Calculated properties

At the RPBE on r2SCAN geometries level, Fe in solid solution in ZrC (Fm-3m) (rich limits from the elemental reference phases or the onset of spontaneous vacancy formation, neglecting secondary compound phases) (remark: the same calculation in r2SCAN missed its lab check; this route is in doubt) shows a Q (V_Zr mechanism, equilibrium, Zr-rich, from the most stable site) of 8.58 eV and an equilibrium activation energy Q for diffusion via Zr vacancies in the C-rich limit, measured from its lowest-energy site of 7.71 eV.